First-principles data

Q: What does r²SCAN give for Co7 Pt1 in #187 (remark: doubtful: it includes the strain energy of another functional's geometry)?
A: The formation energy from the elements is -0.04 eV per atom.